[ωB97M-V//ωB97X-D3(BJ)] gas-phase dissociation SiMe3⁻ → SiMe2 + CH3⁻ (remark: not checked against measurements): ΔE of dissociation at 0 K = 3.45 eV
[ωB97M-V//ωB97X-D3(BJ)] anion dissociation (InFCl⁻ → InCl + F⁻, gas phase) (remark: not checked against measurements): ΔE of dissociation at 0 K = 2.62 eV
[ωB97M-V//ωB97X-D3(BJ)] gas-phase dissociation SiCpCl⁻ (rearranged) → SiCp + Cl⁻ (remark: not checked against measurements): ΔE of dissociation at 0 K = 1.43 eV
[ωB97M-V//ωB97X-D3(BJ)] gas-phase dissociation IrCp(OH2)⁻ (in loosely held pieces) → Ir(OH2)⁻ (as loosely held pieces) + Cp (remark: not checked against measurements): ΔE of dissociation at 0 K = 2.53 eV
[ωB97M-V//ωB97X-D3(BJ)] the gas-phase dissociation Pd(OAc)⁻ (rearranged) → Pd + OAc⁻ (remark: not checked against measurements): ΔE of dissociation at 0 K = 0.92 eV
[ωB97M-V//ωB97X-D3(BJ)] gas-phase dissociation P(tBu)Cl2⁻ → P(tBu)Cl + Cl⁻ (remark: not checked against measurements): ΔE of dissociation at 0 K = 0.69 eV
[ωB97M-V//ωB97X-D3(BJ)] gas-phase dissociation SnCl2(NCMe)⁻ (in loosely held pieces) → SnCl(NCMe)⁻ (as loosely held pieces) + Cl, NCMe: acetonitrile (remark: not checked against measurements): ΔE of dissociation at 0 K = 4.25 eV
[ωB97M-V//ωB97X-D3(BJ)] gas-phase dissociation Ir(Me-amd)2⁺ → Ir(Me-amd) + Me-amd⁺ (rearranged), Me-amd: N,N'-dimethylacetamidinato (remark: not checked against measurements; a ground state's spin is unsure): ΔE of dissociation at 0 K = 7.22 eV
[ωB97M-V//ωB97X-D3(BJ)] Mo(CF3)F5⁻(g) → MoF5⁻(g) + CF3(g) (remark: not checked against measurements): ΔE of dissociation at 0 K = 1.91 eV
[ωB97M-V//ωB97X-D3(BJ)] fragmentation pathway [SiH3Cl]⁺ → SiH3 + [Cl]⁺ (gas phase) (remark: not checked against measurements): ΔE of dissociation at 0 K = 6.49 eV
[ωB97M-V//ωB97X-D3(BJ)] reaction RuI(CO)2⁺(g) → Ru(CO)2⁺(g) + I(g) (remark: not checked against measurements): ΔE of dissociation at 0 K = 1.68 eV
[ωB97M-V//ωB97X-D3(BJ)] gas-phase dissociation C5Me5⁻ → C9H12⁻ (SMILES CC1=C(C)C(C)=C(C)[C]1) + CH3, parent molecule: pentamethylcyclopentadienyl radical (remark: not checked against measurements): ΔE of dissociation at 0 K = 4.48 eV
[ωB97M-V//ωB97X-D3(BJ)] gas-phase dissociation GeCl4(py)⁺ (in loosely held pieces) → GeCl4 + pyridine⁺, py: pyridine (remark: not checked against measurements; DFT may falsely share the charge between the ion's pieces): ΔE of dissociation at 0 K = 0.35 eV
[ωB97M-V//ωB97X-D3(BJ)] gas-phase dissociation RuCpMe(CO)2⁻ → RuMe(CO)2⁻ + Cp (remark: not checked against measurements): ΔE of dissociation at 0 K = 2.50 eV
[ωB97M-V//ωB97X-D3(BJ)] SeCl(SH)⁻(g) → SeCl⁻(g) + SH(g) (remark: not checked against measurements): ΔE of dissociation at 0 K = 1.77 eV
[ωB97M-V//ωB97X-D3(BJ)] gas-phase dissociation MnCp(OH)⁺ → MnCp⁺ + OH (remark: not checked against measurements): ΔE of dissociation at 0 K = 3.10 eV